cubic zinc sulfide in F-43m, substitutional N on the S site at the S-core 30° Shockley partial, Burgers vector 1/6⟨112⟩, line along ⟨110⟩, glide plane (111), core structure: glide set, unreconstructed, one defect per 15.2 Å of line; r²SCAN; N nearest-neighbour distance at the dislocation core (q = +1) 1.80 Å; q_Löwdin(N) at the dislocation core, defect charge q = +1 -1.21 e; distance of the lowest-energy site from the dislocation core centre, charge state +1 0.5 Å; excess Voronoi volume, in the undecorated dislocation core, of the lowest-energy site for defect charge +1 10.1 %
bixbyite In2O3 in Ia-3, Ga on In's site next to Mo on In's site, charge +1, spin 1, on the In site with 6 O at a mean 2.18 Å and the In site with 6 O at a mean 2.19 Å, about C1 symmetry, nucleus: Mo with 6 O at 2.00 to 2.17 Å, part of the defect and with the most spin; PBEsol on HSE06 geometries (remark: not a gapped ground state in this method); net spin within the atom's Voronoi cell 1.306 electrons
saddle-point configuration for an inward O hop at the Cu(100) surface, O overlayer of 5.1 nm⁻² (3/cell), least-bound adatom between its lowest-energy sites at depth ≤ 2.15 Å and at 2.15–4.3 Å, the rest remaining on the surface; rev-vdW-DF2; O z-coordinate relative to the top atoms of the clean slab (positive towards vacuum) -2.27 Å; shortest O–Cu distance 1.87 Å; minimum separation between this O and the remaining O adatoms 3.94 Å; Bader effective charge of O -1.03 e
2H-tungsten diselenide in P6_3/mmc, substitutional Ta impurity at the W site paired with a substitutional P impurity at the Se site, 2H polytype, lattice fixed to experiment, defect charge 0, point group Cs; GGA-PBEsol; mean separation of the defect's phosphorus atom from 2 neighbouring tungsten atoms 2.380 Å
third transition state in the aqueous cleavage of the Si-O bond of SiF3-OAl(OH)3⁻ (a cluster model of a silicate of Al) by HF, 3 further explicit waters, etchant at 1 mol/L, associative path; at this point: Si-O forms; ωB97M-V/SMD//B3LYP-D4; Wiberg bond order between the central Si and the leaving O 0.57; q_IAO(central Si) 2.06 e; IAO charge q(O) of the leaving atom -0.88 e; Si-O Wiberg bond order (forming bond) 0.06
cubic IrAl in Pm-3m, vacancy-mediated Os diffusion, Os substituting for Al together with an Al vacancy as the initial state, whose lowest-energy solute-vacancy complex places Os on an Ir site; optB86b-vdW on r²SCAN geometries (remark: not checked against measurements; an upper bound; activation energies built on it missed their lab check); 3D migration barrier 2.10 eV; highest saddle-point energy for solute jumps, relative to the most stable solute–vacancy pair 1.84 eV
bare Ni(111) surface, ordered monolayer of the phosphonic acid C12H11O3P (R-PO(OH)2 → RPO3H* + ½ H2, R = biphenyl-4-yl); r²SCAN+rVV10 on rev-vdW-DF2 geometries (remark: not checked against measurements; a small difference, which magnifies errors); grafting energy per additional molecule between grafting densities of 3.21 and 3.85 nm⁻² (negative = favourable) -3.1 eV; grafting energy per additional molecule between grafting densities of 3.85 and 4.81 nm⁻² (negative = favourable) -2.0 eV
(101) face of α-cristobalite (SiO2) bearing 4.9 single silanols (≡Si–OH) per square nanometre, reaction B-O-H* + Ti(OMe)4 → B-O-Ti(OMe)3* + MeOH (next cycle's ligand exchange; following O-H* + BCl3 → O-BCl2* + HCl and then O-BCl2* + H2O → O-BCl(OH)* + HCl and then O-BCl(OH)* + H2O → O-B(OH)2* + HCl; the grafted B is bonded to one O of the surface), lateral cell size 1.63 nm²; r²SCAN+rVV10 (remark: not checked against measurements); adsorption energy prior to reaction (negative values indicate binding) -1.22 eV; ΔE from infinitely separated reactants to infinitely separated products -0.45 eV; energy of reaction with all products still adsorbed, relative to the isolated reactants -1.22 eV; energy cost of releasing the product molecule from the surface into the gas phase 0.77 eV
bare rutile SnO2(110), ordered monolayer of the phosphonic acid C6H2F5O3P (R-PO(OH)2 → RPO3H* + H*, R = pentafluorophenyl, H* on a surface anion), 2.33 molecules per nm², 1 per cell; BEEF-vdW on rev-vdW-DF2 geometries (remark: this kind of calculation missed its lab check; sensitive to the slab's thickness; such changes were mostly too negative; protons moved, so the layer isn't quite the equation's product); work function shift ΔΦ on coating (vacuum-level step, excluding band bending) 0.08 eV
cubic ordered In0.25Al0.75P in P-43m, substitutional H impurity at the P site, chemically ordered alloy; DD-RSH-CAM; (2+/0) CTL above the VBM 1.06 eV; (2+/0) CTL below the CBM 1.49 eV
interstitial H near the interface of SiO2 on Ge(001), 5.6 Å into the amorphous SiO2 from interface 2, bonded to 1 O at charge +1, bonded to 1 Si at charge -1; TASK (remark: one site in one model; shallow levels aren't counted; its depth differs with its charge); equilibrium charge state at EF = E_VBM of Ge 1 e; thermodynamically stable charge state for EF at the Ge CBM -1 e
monoclinic-phase (001) HfO2 on top of a-SiO2, Si atom (bonded to 1 H at 1.46 Å and 3 O at 1.60 to 1.62 Å; bonded to the added H; 2.7 Å into the amorphous SiO2 from the interface) at interstitial H (charge -1; 4.1 Å into the amorphous SiO2 from the interface) in a stack; r²SCAN ΔSCF on HSE06 geometries (remark: atoms' shifts narrowly missed their lab check; one small model of the interface; the frozen core made Si's shifts 12% too large in test molecules); silicon 2p binding energy minus its average over the interior of the amorphous SiO2 lacking the defect -1.25 eV
HfO2 in Pca21, N on O's site, on the O site with 3 Hf neighbours at a mean 2.10 Å, net spin 1 μB at charge +2 and 0 μB at charge +1, in a metastable form at charge +2; DD-r²SCAN (remark: such values missed their lab check); PL band width W(0 K) for electron capture by the +2 state 0.57 eV
the aqueous reaction H2O + GeF2(OH)(GeH3) → GeH4 + GeF2(OH)2, undissociated molecules at 1 mol/L in pure water, no explicit solvent; DLPNO-CCSD(T)/CBS//B3LYP-D4 plus ωB97M-V/SMD solvation (remark: checked against only a few measurements); Gibbs free energy of reaction at 25 °C 15.1 kJ/mol
AlN(0001) with a 3:4 ratio of adsorbed F to top-layer Al, surface Al atom (bonded to 3 N, and to O of the adsorbate; 1.7 Å below the adsorbate-free surface's top heavy atom) beside intact adsorbed EtOH, areal coverage of 1.00 per square nanometer; r²SCAN on r²SCAN+rVV10 geometries (remark: the slab has an unscreened polarization field; a bond of the surface opens); ground-state partial charge on Al from Bader analysis 2.43 e; Bader charge on Al in the core-hole state, including the charge of the hole 2.75 e
inward B diffusion at Ru(10-10), from the most stable adsorbed state of B to its most stable absorbed state at depth ≤ 2.15 Å, at 1.4 atoms/nm²; rev-vdW-DF2 + harmonic transition-state theory (remark: not checked against measurements); lg(k/s⁻¹) at 200 °C -3.0; lg(k/s⁻¹) at 300 °C -0.2; lg(k/s⁻¹) at 400 °C 1.7